rev-vdW-DF2 predicts that Mn2CrMgB4 (Pmmm) has a V/N of 9.0 A^3/atom.
HSE06+D3(BJ) predicts that C8H6N2O2S4 (P-1) has a calculated lowest direct bandgap of 1.984 eV.